Calculated properties

When AlCoMnRh (space group No. 216) is calculated with PBEsol, the cell parameter a is 5.810 Å, the mass density is 8.254 g/cm^3 and the mean nearest-neighbor separation is 2.516 Å.

When AgAlCd2Se4 (space group No. 8) (ε_[100] = -3%, uniaxial) is calculated with HSE06, the cell parameter a is 15.00 Å, the lattice constant b is 4.217 Å, the unit-cell edge length c is 7.422 Å, the mass density is 5.253 g/cm^3, the mean nearest-neighbor separation is 2.496 Å and the minimum first-shell coordination distance d_min of Cd is 2.576 Å.

We ran HSE06 on C3Y4 (space group No. 220) and found that its cell parameter a is 7.855 Å, its mass density is 5.367 g/cm^3, its mean nearest-neighbor separation is 2.424 Å, its minimum first-shell coordination distance d_min of Y is 2.424 Å and its longest Y bond length in the first coordination shell is 2.424 Å.

We ran r2SCAN on Co7V (space group No. 187) (remark: doubtful) and found that its cell parameter a is 4.992 Å, its unit-cell edge length c is 4.019 Å, its mass density is 8.870 g/cm^3 and its mean nearest-neighbor separation is 2.462 Å.

When Cs2NiO6Te (space group No. 164) (under 4 GPa) is calculated with HSE06, the cell parameter a is 6.212 Å, the unit-cell edge length c is 5.007 Å, the mass density is 5.439 g/cm^3, the mean nearest-neighbor separation is 2.136 Å, the minimum first-shell coordination distance d_min of Ni is 1.884 Å and the longest Ni bond length in the first coordination shell is 1.884 Å.

When C3H9ClSi (space group No. 11) (under 4 GPa) is calculated with HSE06+D3, the cell parameter a is 5.724 Å, the lattice constant b is 7.011 Å, the unit-cell edge length c is 6.095 Å, the mass density is 1.476 g/cm^3 and the mean nearest-neighbor separation is 1.212 Å.

We ran r2SCAN on In4GaB2P7 (space group Imm2) (+2% biaxial strain in the (010) plane) and found that its cell parameter a is 3.890 Å, its lattice constant b is 26.98 Å, its unit-cell edge length c is 5.564 Å, its mass density is 4.365 g/cm^3, its mean nearest-neighbor separation is 2.275 Å and its minimum first-shell coordination distance d_min of B is 1.977 Å.

We ran r2SCAN on Mo5V3 (space group No. 123) and found that its cell parameter a is 3.088 Å, its unit-cell edge length c is 12.33 Å, its mass density is 8.928 g/cm^3 and its mean nearest-neighbor separation is 2.668 Å.